First-principles data

| crystal | system | functional | result |
|---|---|---|---|
| Si-terminated RhSi(011) (MnP structure type) with H in place of one Si atom in the top plane | axes b < a < c, H sits at the side of the vacancy, whose formation is included | rev-vdW-DF2 | h_H above the clean-surface top atomic plane -0.02 Å; displacement Δr of H from its nominal lattice site 1.05 Å; shortest H–Rh distance 1.75 Å; H Bader charge -0.17 e; largest host-lattice atomic displacement u_max 0.15 Å |
| substitutional H at the Ru site 4.2 Å below the Al/Ru-terminated RuAl(110) surface | H sits at the side of the vacancy, whose formation is included | rev-vdW-DF2 | h_H above the clean-surface top atomic plane -3.34 Å; displacement Δr of H from its nominal lattice site 1.29 Å; shortest H–Ru distance 1.65 Å; H Bader charge -0.44 e; largest host-lattice atomic displacement u_max 0.05 Å |